Compound	Symmetry	Case	Theory	Remark	Result
Sr₃Ag₂	R3̄	(0001) surface, terminated by half a plane of Sr, with 3 Sr beneath	DFT (r2SCAN)	-	work function Φ 2.6 eV
CoSnZr	I4/mcm	disordered solid solution	DFT (r2SCAN)	-	average magnitude of the local Co spin moment (atomic spheres) 0.95 μ_B; average magnitude of the local Zr spin moment (atomic spheres) 0.06 μ_B
CdBeS₂	Pmc2₁	(100) surface, CdS-terminated, with BeS beneath, from the bulk band edges	DFT (r2SCAN)	-	E_vac − E_CBM 3.0 eV
Sr₃CuRhO₆	C2/c	-	DFT (r2SCAN)	-	net magnetic moment μ 0.0 μB/atom
pyrite-type SiP2	Pa-3	(110) surface, ending in half a plane of P over P and, on the other side, ending in half a plane of P over Si2P2	DFT (r2SCAN)	-	avg. surface energy γs 0.99 J/m²; average tensile surface stress (τ11 + τ22)/2 1.5 N/m
Y5ScN6	C2/m	neutral Sc vacancy, Sc-rich	DFT (r2SCAN)	-	energy of formation 8.8 eV
Y₃RhSi₂	Pnma	(001) surface, Y-terminated, with Si beneath	DFT (r2SCAN)	-	work function Φ 3.5 eV
Cu₂SiS₃	Cmc2₁	antisite Si on the S sublattice, 4a site at x = 0, y = 0.34, z = 0.84, growth conditions giving the lowest defect formation energy	r2SCAN with HSE06 band edges	further charges may be stable	formation energy ΔEf with the Fermi level at the center of the bandgap 1.59 eV
Ag₂CuPSe₄	I4̄	-	DFT (r2SCAN)	-	distance to the convex hull 13 meV per atom; cohesive energy per atom 3.06 eV per atom; ρ 5.57 g/cm³
LaCo2As2	I4/mmm	(001) surface, ending in As over 2 Co	DFT (r2SCAN)	-	work function Φ 4.9 eV
rhodium triarsenide	Im3̄	(100) surface, As-terminated, with Rh beneath and, on the other side, As-terminated, with As and Rh beneath	DFT (r2SCAN)	-	avg. surface energy γs 1.12 J/m²; average tensile surface stress (τ11 + τ22)/2 -0.6 N/m
ordered Mg₀.₂₅Hg₀.₇₅S	P4̄3m	(110) surface, Hg₂S₂-terminated, with MgHgS₂ beneath, from the bulk band edges	hybrid DFT (HSE06)	-	E_vac − E_CBM 5.2 eV